Q: What does PET-OMAD-S (machine-learned potential) give for Zr₂TiMoN₄ [I4̄m2] (-1% biaxial strain in the (001) plane)?
A: The V/N is 11 Å³ per atom.

Q: What does DFT-PBEsol give for LiBaBi [P6̄m2]?
A: The V/N is 33 Å³ per atom.